DFT results

- triclinic K₂MnSi₄O₁₀ (#2): r2SCAN+U field gradient Vzz (Mn) -5.11 ×10²¹ V/m², field gradient's asymmetry (Mn) 0.53, quadrupole coupling size (Mn) 40.8 MHz, highest NQR line (Mn) 11.7 MHz
- ScHfZnIn (P4mm): DFT (r2SCAN) field gradient Vzz (In) -9.58 ×10²¹ V/m², field gradient's asymmetry (In) 0.00, quadrupole coupling size (In) 179 MHz, highest NQR line (In) 29.8 MHz
- Sr3Ni2Ga3 (C2/m): DFT (r2SCAN) field gradient Vzz (Ni) 3.51 ×10²¹ V/m², field gradient's asymmetry (Ni) 0.01, quadrupole coupling size (Ni) 13.7 MHz, highest NQR line (Ni) 6.87 MHz
- hexagonal Zr₆RuSe₂ (#189): DFT (r2SCAN) field gradient Vzz (Ru) 16.3 ×10²¹ V/m², field gradient's asymmetry (Ru) 0.00, quadrupole coupling size (Ru) 182 MHz, highest NQR line (Ru) 54.5 MHz, field gradient Vzz (Se) -6.15 ×10²¹ V/m², field gradient's asymmetry (Se) 0.00
- rhombohedral Sc₄PdCu₂Al (#166): DFT (r2SCAN) field gradient Vzz (Pd) 0.03 ×10²¹ V/m², field gradient Vzz (Cu) 0.74 ×10²¹ V/m², field gradient's asymmetry (Cu) 0.00, quadrupole coupling size (Cu) 3.91 MHz, highest NQR line (Cu) 1.96 MHz, field gradient Vzz (Al) -0.67 ×10²¹ V/m²
- trigonal Na₂BaCoV₂O₈ (#147): r2SCAN+U field gradient Vzz (V) -1.79 ×10²¹ V/m², field gradient's asymmetry (V) 0.04, quadrupole coupling size (V) 2.26 MHz, highest NQR line (V) 0.483 MHz
- rhombohedral Ca₂BiS (#166): r2SCAN+rVV10 field gradient Vzz (Ca) -0.72 ×10²¹ V/m², field gradient's asymmetry (Ca) 0.00, quadrupole coupling size (Ca) 0.711 MHz, highest NQR line (Ca) 0.152 MHz, field gradient Vzz (Bi) -65.3 ×10²¹ V/m², field gradient's asymmetry (Bi) 0.00
- orthorhombic NiCrO₄ (nickel chromate) (#63): r2SCAN+U field gradient Vzz (Ni) -0.46 ×10²¹ V/m², field gradient's asymmetry (Ni) 0.89, quadrupole coupling size (Ni) 1.78 MHz, highest NQR line (Ni) 1.00 MHz, field gradient Vzz (Cr) 1.98 ×10²¹ V/m², field gradient's asymmetry (Cr) 0.56
- La2Ni3IrAs4 (P-4m2): DFT (r2SCAN) field gradient Vzz (La) 2.16 ×10²¹ V/m², field gradient's asymmetry (La) 0.69, quadrupole coupling size (La) 10.8 MHz, highest NQR line (La) 2.19 MHz
- tetragonal NaPbYF₆ (#102): DFT (r2SCAN) field gradient Vzz (Na) 0.69 ×10²¹ V/m², field gradient's asymmetry (Na) 0.63, quadrupole coupling size (Na) 1.73 MHz, highest NQR line (Na) 0.919 MHz, field gradient Vzz (Pb) 11.4 ×10²¹ V/m², field gradient's asymmetry (Pb) 0.04
- trigonal Np₂N (#164): DFT (r2SCAN) field gradient Vzz (N) -0.80 ×10²¹ V/m², field gradient's asymmetry (N) 0.00, quadrupole coupling size (N) 0.395 MHz, highest NQR line (N) 0.296 MHz
- CsNaMnCl4 (P21/m): r2SCAN+U+rVV10 field gradient Vzz (Cs) -5.45 ×10²¹ V/m², field gradient's asymmetry (Cs) 0.40, quadrupole coupling size (Cs) 0.452 MHz, highest NQR line (Cs) 0.095 MHz, field gradient Vzz (Na) -0.70 ×10²¹ V/m², field gradient's asymmetry (Na) 0.44